- SnIn3AgAu in Pmm2: HSE (remark: doubtful) enthalpy of mixing ΔH_mix from the P4/mmm end members AuAgIn4 and AuAgSn4 -6.498 meV per atom
- Au2Ag2In3Sn5 in Fmm2: TM (remark: doubtful: it includes the strain energy of another functional's geometry) enthalpy of mixing ΔH_mix from the P4/mmm end members AuAgIn4 and AuAgSn4 -6.623 meV per atom